DFT results

clean Ta(110), surface Ta atom (bonded to H and 10 Ta, and to C and Si of the adsorbate; 0.2 Å above the adsorbate-free surface's top heavy atom; one of 2 alike) beside reacted SiMe3Cl (split into C3H9Si (on Ta) and Cl (on Ta)), coverage = 0.81/nm2
functional: r²SCAN on r²SCAN+rVV10 geometries
remark: other products may be lower
Ta Bader charge (ground state): 0.18 e
atoms-in-molecules (AIM) charge on Ta with the core vacancy present and its charge counted: -0.55 e

clean (0001) surface of β-Si3N4, Ta atom (bonded to 5 Cl, and to N of the surface) of intact adsorbed TaCl5, coverage = 0.67/nm2
functional: r²SCAN on r²SCAN+rVV10 geometries
remark: the surface is metastable, as it has a lower form; partly dissociated, with a bond stretched by over 18%; less sure, as electrons probably drifted into a level that the hole pulls down
atoms-in-molecules (AIM) charge on Ta with the core vacancy present and its charge counted: 2.08 e
extra electrons in the adsorbate's Bader volumes with the core hole relative to the ground state (overestimate of charge transfer): 0.86

bare θ-TaN(0001), ending in Ta, surface Ta atom (bonded to H and 3 N, and to C of the adsorbate; level with the adsorbate-free surface's top heavy atom) beside reacted SiMe3(NMe2) (split into C4H12NSi (on Ta), CH2 (on Ta) and H (on Ta)), coverage 1.12 per nm²
functional: r²SCAN on r²SCAN+rVV10 geometries
remark: the surface is metastable, as it has a lower form; other products may be lower
Ta Bader charge (ground state): 1.04 e
atoms-in-molecules (AIM) charge on Ta with the core vacancy present and its charge counted: 0.44 e

2H-molybdenum(IV) sulfide, tantalum–fluorine complex (Ta_Mo–F_S), 2H polytype, at the measured lattice, charge 0, atom: Ta with 1 F at 2.19 Å and 5 S at 2.41 to 2.43 Å, part of the defect
functional: r²SCAN
net Bader charge on Ta in the ground state: 1.82 e

single interstitial Ta atom in a-Si3N4, charge state +2, averaged over the lowest-energy site in each cell
functional: r²SCAN
remark: a learned potential made the glass; the guest binds to a flaw of the glass in some cells
Bader charge of Ta: 2.00 e
N↑ − N↓: 1 μB

hydroxylated monoclinic HfO2(-111), with 2.3 terminal OH and 2.3 bridging OH per nm², Ta atom (in C8H24N4Ta; bonded to 4 N, and to 2 O of the surface) of the adsorbed product of the step O-H* + Ta(NMe2)5 → O-Ta(NMe2)4* + HNMe2, coverage 0.76 per nm²
functional: r²SCAN on r²SCAN+rVV10 geometries
remark: the product may have lower forms
Ta Bader charge (ground state): 2.71 e
atoms-in-molecules (AIM) charge on Ta with the core vacancy present and its charge counted: 2.45 e
extra electrons in the adsorbate's Bader volumes with the core hole relative to the ground state (overestimate of charge transfer): 0.33

rhodium aluminide [Pm-3m], vacancy-assisted tantalum migration, Rh-site substitutional–vacancy pair, vacancy also on the Rh site
functional: r²SCAN
QTAIM (Bader) net atomic charge of Ta at the saddle point: -0.88 e
magnetic moment of Ta at the transition state: 0.97 μB
defect relaxation volume in the saddle-point configuration: 9.7 Å3
d_min(Ta-Al) at the TS: 2.57 angstrom
d_min(Ta-Rh) at the TS: 2.93 angstrom

Ni2Al3 [P-3m1], Ta migration by the vacancy mechanism, on Al's site, paired with a vacancy of Al
functional: r²SCAN
QTAIM (Bader) net atomic charge of Ta at the saddle point: 0.97 e
magnetic moment of Ta at the transition state: 0 μB
defect relaxation volume in the saddle-point configuration: -2.5 Å3
d_min(Ta-Ni) at the TS: 2.37 angstrom
d_min(Ta-Al) at the TS: 2.71 angstrom

clean Co(0001), Ta atom (in Cl4Ta; bonded to 4 Cl, and to 2 Co of the surface) of the adsorbed product of the step TaCl5 → TaCl4* + Cl*, coverage = 1.19/nm2
functional: r²SCAN on r²SCAN+rVV10 geometries
remark: the product may have lower forms
Ta Bader charge (ground state): 1.85 e
atoms-in-molecules (AIM) charge on Ta with the core vacancy present and its charge counted: 1.33 e
Ta atomic spin moment (ground state): -0.37 μB
local spin magnetic moment on Ta in the core-hole state: -1.09 μB
extra electrons in the adsorbate's Bader volumes with the core hole relative to the ground state (overestimate of charge transfer): 1.33